{"formula": "Ni3Ga2Zn", "sg": "P-3m1", "xc": "SevenNet-0 (machine-learned potential)", "formation energy [eV per atom]": -0.35}